derived from HSE06 and from an estimate of the branch point (r2SCAN+rVV10) predicts that Tl6PbCd9Te6F14 in I-4m2 has a shifted branch-point energy relative to the valence band maximum of 0.78 eV.